Task: estimate the MS0 result for Ru5Pt2Si2Ge2 (No. 156) (P = 5 GPa).
Answer: cell volume per atom 14 Å³ per atom

Task: estimate the HSE06+D3 result for C12H12N2O2 (No. 2) (P = 3 GPa).
Answer: cell volume per atom 8 Å³ per atom

Task: estimate the PET-MAD-S 1.6 (machine-learned potential) result for Pd2AuTl (No. 221).
Answer: shear modulus (VRH average) 14.53 GPa, aggregate Young's modulus Y (VRH) 41.93 GPa, maximum phonon frequency at Γ (simulation cell) 157.7 cm-1, total energy with respect to the Fm-3m-ordered phase 58.78 meV atom⁻¹ and Poisson's ratio from the Hill-averaged bulk and shear moduli 0.442

Task: estimate the DFT-PBEsol result for Sc4Al2O (No. 139) (remark: doubtful: the average over energy may be far from the value at the Fermi level itself, and can even change the other way).
Answer: density of states within about 0.2 eV of the Fermi energy 0.537 states/eV per atom

Task: estimate the DFT-PBEsol result for CrPd2Cu6 (No. 12).
Answer: density of states within about 0.2 eV of the Fermi energy 0.499 states/eV per atom, DOS spin polarization near E_F 27.47 % and largest atomic spin magnetic moment 2.923 μ_B

Q: What does DFT-r2SCAN give for ordered Mg0.5Zn0.5Te0.25S0.75 (No. 8) (remark: doubtful)?
A: The hole eff. mass (directional harmonic avg.) is 0.453 m₀.

Task: estimate the DFT-PBEsol result for RuAg2Cu3 (No. 156) (+2.4% biaxial (0001) strain at constant perpendicular cell length) (remark: doubtful).
Answer: net magnetization 0.1 Bohr magnetons per atom

Task: estimate the PET-OMat-S (machine-learned potential) result for Ti3Fe4Ga (No. 123) (+3% (001) biaxial strain).
Answer: cell volume per atom 13 Å³ per atom

Q: What does DFT (LDA) give for TlCrF6 (No. 148) (+0.75% (0001) biaxial strain)?
A: The cell volume per atom is 13 Å³ per atom.

Q: What does DFT-PBEsol give for In2Al5P6As (R3m) (+1.5% biaxial strain in the (11-20) plane) (remark: doubtful)?
A: The electron effective mass is 0.35 m₀.

Task: estimate the DFT-PBEsol result for Zn2Ti2SnO8 (C2/m).
Answer: bulk modulus K 141 GPa

Q: What does SCAN give for Ag2MgSiO4 (No. 82) (P = 4 GPa) (remark: doubtful)?
A: The hole eff. mass (directional harmonic avg.) is 2.383 m₀.

Task: estimate the DFT-HSE06 result for ordered BaZr0.5Ti0.5N2 (No. 99) (remark: doubtful).
Answer: electron effective mass 0.34 m₀

Task: estimate the SevenNet-0 (machine-learned potential) result for UAg2 (No. 63).
Answer: shear modulus (VRH average) 20.87 GPa, aggregate Young's modulus Y (VRH) 57.23 GPa, Poisson's ratio from the Hill-averaged bulk and shear moduli 0.371, aggregate compressional wave velocity V_P 3.039 km/s, S-wave velocity of the polycrystalline material 1.377 km/s and elastic-constant Debye temperature T_D 163.0 K

Q: What does DFT-r2SCAN give for V6MoFe (P4/mmm) (+1.6% biaxial strain in the (001) plane) (remark: doubtful)?
A: The strain energy is 7.597 meV atom⁻¹.

Q: What does DFT-r2SCAN give for Os6BSi2 (P-62m) (remark: doubtful: the cell is unstable against strain in DFT)?
A: The C11 is 364.8 GPa, the C12 is 440.7 GPa, the C13 is 214.1 GPa, the C33 is 637.6 GPa and the C44 is 164.7 GPa.